Simulation summary

| Compound | Symmetry | Functional | Volume [Å³ per atom] |
|---|---|---|---|
| Al5InN6 | C2/m | PBE | 9.3 |